DFT results

## Ga-Zn-O in the amorphous phase (Ga:Zn at. ratio 1:2), O atom (bonded to 2 Ga and 1 Zn at 1.81 to 1.99 Å) (the lower in coupling of 2 such), quenched structure 1, no defects
r²SCAN with semicore states results
remark: such values missed their lab check; a learned potential made the glass
¹⁷O C_Q: 4.89 MHz

## a-InGaZnO4, O atom (bonded to 1 In and 2 Ga; 3.51 Å from the defect) at interstitial H (charge +1; as a hydroxyl; nearest metals Ga at 2.5 Å, In at 2.6 Å, In at 2.7 Å, In at 2.9 Å and Ga at 2.9 Å)
r2SCAN meta-GGA results
remark: such values missed their lab check; a learned potential made the glass; includes a lasting rearrangement of the glass; the sign means little, as η is near 1
¹⁷O C_Q: -3.03 MHz
EFG tensor asymmetry: 0.91

## amorphous In-Ga oxide (In:Ga = 3:1), O atom (neighbours In at 2.05 Å (which has 4 O), In at 2.11 Å (6 O), In at 2.13 Å (4 O); 2.97 Å from the defect) at an O vacancy holding one H (charge -1; as H on metal; the missing O was bonded to 2 In and 1 Ga; nearest metals In at 2.0 Å, In at 2.0 Å, In at 3.4 Å, In at 3.4 Å and In at 3.5 Å)
r2SCAN meta-GGA results
remark: such values missed their lab check; a learned potential made the glass; metals trap two of the electrons, and in HSE06 such forms are almost never as stable as charge +1
¹⁷O C_Q: 5.28 MHz
EFG tensor asymmetry: 0.34

## amorphous mixed oxide of indium, gallium and zinc in the atomic proportions 1:4:1, O atom (bonded to 2 Ga and 1 Zn at 1.80 to 1.99 Å), quenched structure 1, no defects
LAK on r²SCAN geometries results
remark: such values missed their lab check; a learned potential made the glass
¹⁷O C_Q: 4.48 MHz

## In-Ga-O in the amorphous phase (In:Ga at. ratio 1:2), O atom (bonded to 3 Ga; 2.82 Å from the defect) at an O vacancy holding one H (charge +1; as H on metal; the missing O was bonded to 1 In and 2 Ga; nearest metals Ga at 1.9 Å, Ga at 2.0 Å, In at 2.3 Å, In at 3.3 Å and Ga at 3.5 Å)
HSE06 on r²SCAN geometries results
remark: such values missed their lab check; a learned potential made the glass
¹⁷O C_Q: 6.38 MHz

## amorphous mixed oxide of indium, gallium and zinc in the atomic proportions 1:1:2, O atom (bonded to 1 Ga and 2 Zn; 2.52 Å from the defect) at interstitial H (charge -1; as H on metal; nearest metals Zn at 1.7 Å, Ga at 1.7 Å, Zn at 2.9 Å, Zn at 3.0 Å and In at 3.3 Å)
LAK on r²SCAN geometries results
remark: such values missed their lab check; a learned potential made the glass; usually not the lowest form at this charge; includes a lasting rearrangement of the glass
¹⁷O C_Q: -2.10 MHz

## amorphous mixed oxide of indium, gallium and zinc in the atomic proportions 4:2:3, O atom (bonded to 1 In and 2 Ga; 3.19 Å from the defect) at an O vacancy holding one H (charge -1; as H on metal; the missing O was bonded to 2 In and 1 Zn; nearest metals In at 1.7 Å, In at 2.1 Å, Zn at 2.1 Å, In at 3.4 Å and In at 3.5 Å)
LAK on r²SCAN geometries results
remark: such values missed their lab check; a learned potential made the glass; metals trap two of the electrons, and in HSE06 such forms are almost never as stable as charge +1
¹⁷O C_Q: 5.17 MHz

## amorphous In-Ga-Zn oxide (In:Ga:Zn = 3:1:2), O atom (bonded to 1 Ga and 3 Zn; to 1 Ga and 2 Zn without the defect; 3.96 Å from the defect) at an O vacancy (charge +2; the missing O was bonded to 1 In and 3 Zn; nearest metals Zn at 2.2 Å, In at 2.3 Å, Zn at 2.5 Å, Zn at 2.5 Å and Zn at 3.4 Å)
r2SCAN meta-GGA results
remark: such values missed their lab check; a learned potential made the glass
¹⁷O C_Q: 5.30 MHz
EFG tensor asymmetry: 0.18

## a-In2O3, O atom (bonded to 4 In; 3.14 Å from the defect) at an O vacancy (charge 0; the missing O was bonded to 3 In; nearest metals In at 1.9 Å, In at 2.4 Å, In at 3.1 Å, In at 3.7 Å and In at 3.8 Å)
r2SCAN meta-GGA results
remark: such values missed their lab check; a learned potential made the glass; the structure isn't a minimum in HSE06; it may ionize in a larger cell; includes a lasting rearrangement of the glass
¹⁷O C_Q: -2.02 MHz
EFG tensor asymmetry: 0.88

## amorphous In-Ga-Zn oxide (In:Ga:Zn = 5:1:6), O atom (bonded to 2 In, 1 Ga and 1 Zn; 2.19 Å from the defect) at interstitial H (charge +1; as a hydroxyl; nearest metals Zn at 2.3 Å, In at 2.4 Å, In at 2.5 Å, Zn at 2.6 Å and In at 3.0 Å)
HSE06 on r²SCAN geometries results
remark: such values missed their lab check; a learned potential made the glass
¹⁷O C_Q: -2.79 MHz

## amorphous mixed oxide of indium, gallium and zinc in the atomic proportions 1:2:1, O atom (bonded to 1 In and 3 Ga at 1.87 to 2.18 Å), quenched structure 2, no defects
r2SCAN meta-GGA results
remark: such values missed their lab check; a learned potential made the glass
¹⁷O C_Q: -3.22 MHz
EFG tensor asymmetry: 0.24

## Ga-Zn-O in the amorphous phase (Ga:Zn at. ratio 2:1), O atom (bonded to 2 Ga and 2 Zn at 1.88 to 2.23 Å), quenched structure 1, no defects
HSE06 on r²SCAN geometries results
remark: such values missed their lab check; a learned potential made the glass
¹⁷O C_Q: -3.08 MHz

## amorphous mixed oxide of indium, gallium and zinc in the atomic proportions 2:1:3, O atom (bonded to 3 Zn; 3.28 Å from the defect) at an O vacancy holding two H (charge 0; as two H on metals; the missing O was bonded to 1 In, 1 Ga and 2 Zn; nearest metals Ga at 1.9 Å, Zn at 2.1 Å, Zn at 2.1 Å, In at 2.4 Å and Zn at 3.3 Å)
r2SCAN meta-GGA results
remark: such values missed their lab check; a learned potential made the glass
¹⁷O C_Q: -2.00 MHz
EFG tensor asymmetry: 0.67

## In-Zn-O in the amorphous phase (In:Zn at. ratio 1:3), O atom (bonded to 1 In and 3 Zn; 3.95 Å from the defect) at interstitial H (charge +1; as a hydroxyl; nearest metals Zn at 2.4 Å, Zn at 2.5 Å, Zn at 2.5 Å, Zn at 2.5 Å and In at 2.6 Å)
r2SCAN meta-GGA results
remark: such values missed their lab check; a learned potential made the glass
¹⁷O C_Q: 1.74 MHz
EFG tensor asymmetry: 0.70

## In-Zn-O in the amorphous phase (In:Zn at. ratio 5:1), O atom (bonded to 4 In at 2.15 to 2.31 Å) (the lower in coupling of 2 such), quenched structure 1, no defects
HSE06 on r²SCAN geometries results
remark: such values missed their lab check; a learned potential made the glass; the sign means little, as η is near 1
¹⁷O C_Q: -2.51 MHz

## amorphous mixed oxide of indium, gallium and zinc in the atomic proportions 1:3:6, O atom (bonded to 1 Ga and 2 Zn; 2.88 Å from the defect) at interstitial H (charge -1; as H on metal; nearest metals Ga at 1.6 Å, Ga at 2.3 Å, Zn at 2.6 Å, Zn at 3.1 Å and Zn at 3.3 Å)
LAK on r²SCAN geometries results
remark: such values missed their lab check; a learned potential made the glass; usually not the lowest form at this charge
¹⁷O C_Q: 5.19 MHz

## amorphous In-Zn oxide (In:Zn = 1:2), O atom (bonded to 4 Zn; 2.87 Å from the defect) at interstitial H (charge -1; as a hydroxyl; nearest metals Zn at 2.5 Å, Zn at 2.5 Å, Zn at 2.6 Å, Zn at 2.6 Å and In at 2.7 Å)
HSE06 on r²SCAN geometries results
remark: such values missed their lab check; a learned potential made the glass; it may ionize in a larger cell; metals trap two of the electrons, and in HSE06 such forms are almost never as stable as charge +1
¹⁷O C_Q: -1.87 MHz

## In-Zn-O in the amorphous phase (In:Zn at. ratio 1:1), O atom (bonded to 4 Zn; 3.67 Å from the defect) at an O vacancy (charge +2; the missing O was bonded to 3 In and 1 Zn; nearest metals Zn at 2.1 Å, In at 2.4 Å, In at 2.6 Å, In at 2.7 Å and Zn at 2.8 Å)
r2SCAN meta-GGA results
remark: such values missed their lab check; a learned potential made the glass; the sign means little, as η is near 1
¹⁷O C_Q: -2.33 MHz
EFG tensor asymmetry: 0.98

## a-Ga2O3, O atom (bonded to 3 Ga; 3.02 Å from the defect) at an O vacancy holding two H (charge +2; as one H on metal and a hydroxyl; the missing O was bonded to 3 Ga; nearest metals Ga at 1.8 Å, Ga at 1.8 Å, Ga at 2.6 Å, Ga at 3.1 Å and Ga at 3.5 Å)
r2SCAN meta-GGA results
remark: such values missed their lab check; a learned potential made the glass
¹⁷O C_Q: 5.89 MHz
EFG tensor asymmetry: 0.24

## In-Ga-O in the amorphous phase (In:Ga at. ratio 1:5), O atom (bonded to 1 In and 2 Ga; 3.16 Å from the defect) at interstitial H (charge -1; as a hydroxyl; nearest metals Ga at 2.4 Å, Ga at 2.4 Å, In at 2.5 Å, In at 2.6 Å and Ga at 3.0 Å)
r2SCAN meta-GGA results
remark: such values missed their lab check; a learned potential made the glass; metals trap two of the electrons, and in HSE06 such forms are almost never as stable as charge +1
¹⁷O C_Q: 3.07 MHz
EFG tensor asymmetry: 0.32

## amorphous mixed oxide of indium, gallium and zinc in the atomic proportions 4:1:1, O atom (bonded to 2 In and 2 Zn at 1.97 to 2.14 Å), quenched structure 3, no defects
HSE06 on r²SCAN geometries results
remark: such values missed their lab check; a learned potential made the glass
¹⁷O C_Q: -1.39 MHz

## amorphous mixed oxide of indium, gallium and zinc in the atomic proportions 2:2:1, O atom (bonded to 2 In and 1 Zn; 3.31 Å from the defect) at interstitial H (charge -1; as a hydroxyl; nearest metals Zn at 2.5 Å, In at 2.7 Å, Zn at 2.7 Å, In at 3.0 Å and Ga at 3.1 Å)
HSE06 on r²SCAN geometries results
remark: such values missed their lab check; a learned potential made the glass; metals trap two of the electrons, and in HSE06 such forms are almost never as stable as charge +1
¹⁷O C_Q: 5.92 MHz

## amorphous mixed oxide of indium, gallium and zinc in the atomic proportions 1:1:4, O atom (bonded to 1 In and 3 Zn at 1.94 to 2.18 Å), quenched structure 3, no defects
r²SCAN with semicore states results
remark: such values missed their lab check; a learned potential made the glass
¹⁷O C_Q: 2.26 MHz

## amorphous mixed oxide of indium, gallium and zinc in the atomic proportions 2:1:1, O atom (bonded to 1 In and 2 Ga at 1.82 to 2.16 Å), quenched structure 7, no defects
r2SCAN meta-GGA results
remark: such values missed their lab check; a learned potential made the glass
¹⁷O C_Q: 5.52 MHz
EFG tensor asymmetry: 0.29